r²SCAN predicts that a substitutional Sn impurity at the Mn site (5-fold site) in tetragonal Mn4N3 (I4/mmm) (1 in 20) has a ΔE_sub of 3.19 eV.